Computed values

| Crystal | Symmetry | System | Theory | Volume per atom [Å³/atom] |
|---|---|---|---|---|
| ordered In0.5Ga0.5AlO3 | Cm, #8 | - | PBE | 11.2 |
| Al2WMo | C2/m | -2% biaxial strain in the (001) plane | PET-MAD-S 1.6 (machine-learned potential) | 14.7 |